Calculated properties

Q: What does r2SCAN give for Nb6MoRh (I4/mmm)?
A: The product of resistivity and electron mean free path along the least favourable axis is 15.8 ×10⁻¹⁶ Ω m².

Q: What does r2SCAN+rVV10 give for Ba2ZrSe4 (#139)?
A: The electron effective mass m* is 0.25 m₀.

Task: estimate the r2SCAN+rVV10 result for CrSnTe3 (#11).
Answer: incompressibility 33 GPa

Q: What does r2SCAN give for Cu3Zn13 (Amm2)?
A: The ħω_p is 8.16 eV, the root mean square (RMS) electron velocity on the Fermi surface is 13.5 ×10⁵ m/s, the resistivity–mean free path product (ρλ) is 10.3 ×10⁻¹⁶ Ω m², the ωp,min is 8.00 eV, the plasma frequency along the direction where it is highest is 8.30 eV and the ρλ along the most favorable axis is 10.0 ×10⁻¹⁶ Ω m².

Q: What does r2SCAN give for Na3NpO4(O2) (#14)?
A: The average Na Bader charge is 0.89 e, the average Np Bader charge is 2.89 e and the average O Bader charge is -0.93 e.

Q: What does r2SCAN give for Na2Ba(SeO3)2 (#2)?
A: The ΔE(VB1–VB2) is 0.05 eV.

Task: estimate the r2SCAN result for Li4AlRhO6 (#5).
Answer: ħω_p 0.56 eV, root mean square (RMS) electron velocity on the Fermi surface 0.87 ×10⁵ m/s, resistivity–mean free path product (ρλ) 152 ×10⁻¹⁶ Ω m², ωp,min 0.45 eV, plasma frequency along the direction where it is highest 0.64 eV and ρλ along the most favorable axis 121 ×10⁻¹⁶ Ω m²

Task: estimate the r2SCAN result for SrRuPdSn2 (#129).
Answer: closest Ru–Sn contact distance 2.62 Å, closest Pd–Sn contact distance 2.70 Å and closest Sr–Ru contact distance 3.41 Å